According to PET-OMat-S (machine-learned potential), MoGeSi [Cmmm, orthorhombic] has a bulk modulus of 177 GPa.

At the PET-MAD-S 1.6 (machine-learned potential) level, ZnSnSbAs [I2$_1$2$_1$2$_1$, orthorhombic] (1 + 1 superlattice) shows a bulk modulus of 51 GPa.

At the PET-OMat-S (machine-learned potential) level, Cd$_2$Hg$_2$S$_3$Se [Pmm2, orthorhombic] (2 + 2 superlattice) shows a bulk modulus of 49 GPa.

According to MACE-MPA-0 (machine-learned potential), intermetallic PdAuBi$_8$ [C222, orthorhombic] has a bulk modulus of 54 GPa.

According to MACE-MPA-0 (machine-learned potential), MgSeO [R3m, rhombohedral] has a bulk modulus of 90 GPa.

At the PBE level, intermetallic TaMoW$_6$ [R$\bar{3}$m, rhombohedral] (1 + 1 superlattice) shows a bulk modulus of 286 GPa.

According to PET-OMat-S+D3(BJ) (machine-learned potential), 2H-tungsten diselenide [P6$_3$/mmc, hexagonal] has a bulk modulus of 57 GPa. In the lab, it shows a bulk modulus of 72 GPa.

According to PBE, TiSnO4 [P-421m] (2 + 2 superlattice) has a bulk modulus of 190 GPa.